| Compound | Case | Theory | Remark | Ionization energy of occupied level 31, counted from the highest, degenerate levels grouped [eV] | Ionization energy of occupied level 32, counted from the highest, degenerate levels grouped [eV] | Ionization energy of occupied level 33, counted from the highest, degenerate levels grouped [eV] | Ionization energy of occupied level 34, counted from the highest, degenerate levels grouped [eV] | Ionization energy of occupied level 35, counted from the highest, degenerate levels grouped [eV] | Ionization energy of occupied level 36, counted from the highest, degenerate levels grouped [eV] |
|---|---|---|---|---|---|---|---|---|---|
| gaseous Cu(hfac)(vtms) | name: (hexafluoroacetylacetonato)(vinyltrimethylsilane)copper | G0W0@ωB97X-D3(BJ)//ωB97X-D3(BJ) | not checked against measurements | 20.3 | 20.8 | 21.8 | 22.3 | 23.2 | 23.6 |
| gaseous Ir(iPr-amd)(CO)2 | name: dicarbonyl(N,N'-diisopropylacetamidinato)iridium | G0W0@ωB97X-D3(BJ)//ωB97X-D3(BJ) | not checked against measurements | 22.4 | 23.7 | 23.8 | 25.2 | 27.0 | 29.4 |